DFT results

| Compound | Symmetry | Case | Method | Result | experimental value |
|---|---|---|---|---|---|
| chalcopyrite cadmium tin phosphide | - | - | r2SCAN+rVV10 | theoretical electronic band gap 0.80 eV | band gap = 1.17 eV (chalcopyrite, 298 K, direct) |
| HfTi<sub>2</sub>Nb<sub>2</sub>C<sub>4</sub>As | R-3m, No. 166 | - | r2SCAN | surface energy of the easiest face's energetically favored termination at the upper limit of the C chemical potential 1.37 J/m²; WF of the most easily formed facet in its most stable termination at the carbon-rich chemical potential limit 3.79 eV | - |
| NaLiMgSiTe<sub>4</sub> | I-4, No. 82 | - | HSE06 | theoretical smallest direct band-gap energy E<sub>g</sub>,dir 2.77 eV; theoretical band gap with SOC 2.27 eV; calculated density 3.81 g/cm3; formation energy with respect to competing phases 9 meV atom⁻¹ | - |
| CsCuSnSe<sub>3</sub> | C2/c, No. 15 | - | r2SCAN+rVV10 | volume per atom 30.0 Å^3/atom | - |
| Ba<sub>6</sub>Mg<sub>2</sub>MnHfMo<sub>2</sub>O<sub>18</sub> | Immm, No. 71 | - | r2SCAN | magnetic moment 0.00 Bohr magnetons per atom | - |
| Ca2Sn | P4/n | - | r2SCAN+rVV10 | magnetic moment 0.00 Bohr magnetons per atom | - |
| BaPtAuSb<sub>2</sub> | P2<sub>1</sub>/m, No. 11 | - | r2SCAN+rVV10 | magnetic moment 0.00 Bohr magnetons per atom | - |
| CsBa2Sr(CN2)(N3)F4 | Cmme | - | HSE06 | theoretical smallest direct band-gap energy E<sub>g</sub>,dir 4.00 eV | - |
| ScTi<sub>2</sub>N<sub>3</sub> | Immm, No. 71 | neutral nitrogen monovacancy, N-rich limit | r2SCAN | defect formation enthalpy ΔH<sub>f</sub> 3.44 eV | - |
| FeGaAlSe<sub>4</sub> | I-4, No. 82 | gap: HSE06, wavelength: 589, thickness: 500 | r2SCAN with independent particles and HSE06's gap, at 589 nm | sub-direct-gap refractive index n(589 nm) 2.40; birefringence at 589 nm (if below the direct band gap) 0.018 | - |
| ScTa<sub>3</sub>N<sub>6</sub> | Ia-3, No. 206 | - | r2SCAN | bulk modulus B 266 GPa | - |
| Sc3GeN3 | P21/m | - | r2SCAN | calculated density 4.49 g/cm3; formation energy with respect to competing phases 247 meV atom⁻¹; cohesive energy 5.95 eV atom⁻¹; total density of states (TDOS) at E<sub>F</sub> 0.06 per eV per atom | - |
| SrGe2B2O8 | Pnma | - | HSE06 | theoretical smallest direct band-gap energy E<sub>g</sub>,dir 5.94 eV | - |
| InSeBr (indium selenide bromide) | R3m, No. 160 | - | HSE06+D3 | theoretical smallest direct band-gap energy E<sub>g</sub>,dir 2.62 eV; theoretical band gap with SOC 2.15 eV; calculated density 5.58 g/cm3; formation energy with respect to competing phases 24 meV atom⁻¹ | InSeBr (CdCl2 type, R-3m): density = 5.11 g/cm³ (experimental density, not X-ray) |
| Hf3C | R-3m | - | r2SCAN | bulk modulus B 139 GPa | - |
| RaSn12Te13 | P1 | - | r2SCAN+rVV10 | shear elastic modulus 17 GPa; modulus of elasticity 43 GPa | - |